Calculated properties

trigonal Al3NPAs (space group P3m1), (11-20)-oriented surface, slab thickness = 5.5 Å | HSEsol | VBM depth below vacuum: 5.75 eV